Calculated properties

LDA run on Ga2AlB2P5 [Cm] finished: hole conductivity effective mass (directional harmonic mean) = 0.285 m_e
r2SCAN run on NaAlPH [Cmc2_1] finished: hole conductivity effective mass (directional harmonic mean) = 0.813 m_e
BLYP run on Mg2Ge3O8 [C2/m] finished: hole conductivity effective mass (directional harmonic mean) = 2.795 m_e
revTPSS run on CrAlSe3 [P21/m] finished: hole conductivity effective mass (directional harmonic mean) = 0.875 m_e, highest spin moment of any atom = 3.019 Bohr magnetons
LDA run on Rb2CdSnTe4 [I-42m] finished: hole conductivity effective mass (directional harmonic mean) = 0.735 m_e
SCAN run on Ca4H3F5 [Pm] finished: hole conductivity effective mass (directional harmonic mean) = 3.283 m_e
TM run on Ba4PbAt4 [C2/m] (remark: doubtful) finished: hole conductivity effective mass (directional harmonic mean) = 0.450 m_e
PBEsol run on Mg8Zn2S8TeSe [Cm] finished: hole conductivity effective mass (directional harmonic mean) = 0.353 m_e, mixing energy relative to Mg4ZnS4Se and Mg4ZnS4Te in the R3m structure = 0.191 meV per atom